Computed values

* wurtzite ZnO, V_O-Na_Zn complex, most favourable atomic arrangement for each defect charge: hybrid DFT (HSE06) (remark: not checked against measurements) lowest principal value of the defect elastic dipole, q = -1, Fermi energy at the valence-band maximum (expansion positive) -3.8 eV, elastic dipole tensor, middle principal component, q = -1, EF at VBM, positive if the defect expands the lattice -3.5 eV, highest principal component of the elastic dipole tensor, P_max (charge state -1, Fermi level at the valence band maximum, positive for expansion of the host) -0.5 eV
* 4H-SiC, Asᵢ defect, lowest-energy state along the hop path: hybrid DFT (HSE06) (remark: not checked against measurements) lowest principal value of the defect elastic dipole, q = +3, Fermi energy at the valence-band maximum (expansion positive) 29.6 eV, elastic dipole tensor, middle principal component, q = +3, EF at VBM, positive if the defect expands the lattice 36.5 eV, highest principal component of the elastic dipole tensor, P_max (charge state +3, Fermi level at the valence band maximum, positive for expansion of the host) 48.2 eV
* beta-Ga₂O₃ (C2/m, #12), V_O-N_O complex, most favourable atomic arrangement for each defect charge: DD-r2SCAN (remark: not checked against measurements) lowest principal value of the defect elastic dipole, q = +1, Fermi energy at the valence-band maximum (expansion positive) 6.6 eV, elastic dipole tensor, middle principal component, q = +1, EF at VBM, positive if the defect expands the lattice 7.1 eV, highest principal component of the elastic dipole tensor, P_max (charge state +1, Fermi level at the valence band maximum, positive for expansion of the host) 13.6 eV
* rhombohedral LaAlO₃ (R3̄c, #167), V_O-V_La complex, most favourable atomic arrangement for each defect charge: hybrid DFT (HSE06) (remark: rough, as the host's stress is far from linear; the supercell may bias an open shell's anisotropy; not checked against measurements) minimum principal component of the elastic dipole tensor for q = 0 (positive = expansive) -3.9 eV, intermediate eigenvalue of the elastic dipole tensor in charge state 0 (positive for lattice expansion) -0.2 eV, elastic dipole tensor, max. principal value (q = 0, > 0 for expansion) 1.8 eV
* wurtzite AlN (P6₃mc, #186), Hᵢ-Zn_Al complex, most favourable atomic arrangement for each defect charge: hybrid DFT (HSE06) (remark: not checked against measurements) lowest principal value of the defect elastic dipole, q = +1, Fermi energy at the valence-band maximum (expansion positive) 3.4 eV, elastic dipole tensor, middle principal component, q = +1, EF at VBM, positive if the defect expands the lattice 9.4 eV, highest principal component of the elastic dipole tensor, P_max (charge state +1, Fermi level at the valence band maximum, positive for expansion of the host) 20.3 eV
* diamond cubic Si, In_Si-Al_Si complex, most favourable atomic arrangement for each defect charge: hybrid DFT (HSE06) minimum principal component of the elastic dipole tensor for q = 0 (positive = expansive) 1.3 eV, intermediate eigenvalue of the elastic dipole tensor in charge state 0 (positive for lattice expansion) 15.4 eV, elastic dipole tensor, max. principal value (q = 0, > 0 for expansion) 15.4 eV
* HfO2 (Pca21), C on O's site next to F on O's site, in its lowest form at each charge: hybrid DFT (HSE06) (remark: not checked against measurements) lowest principal value of the defect elastic dipole, q = -1, Fermi energy at the valence-band maximum (expansion positive) 3.4 eV, elastic dipole tensor, middle principal component, q = -1, EF at VBM, positive if the defect expands the lattice 12.9 eV, highest principal component of the elastic dipole tensor, P_max (charge state -1, Fermi level at the valence band maximum, positive for expansion of the host) 14.6 eV
* C54 TiSi2 (Fddd), Ir on Ti's site: RPBE (remark: not checked against measurements) lowest eigenvalue of the elastic dipole tensor (positive for lattice expansion) -5.5 eV, median of the three elastic dipole tensor eigenvalues (positive when the crystal tends to expand) -4.9 eV, largest eigenvalue of the defect force-dipole tensor (positive when the defect expands the lattice) -2.0 eV